DFT results

chalcostibite copper antimony disulfide, at 6 GPa by DFT-r2SCAN -> computed smallest direct gap 1.287 eV; vs measured: CuSbS2 (Pnma) at ambient pressure: smallest direct gap 1.6 eV (300 K, optical absorption)